RbNa2AgO2 (Pnnm) | GGA-PBEsol | calculated E_g (direct): 1.859 eV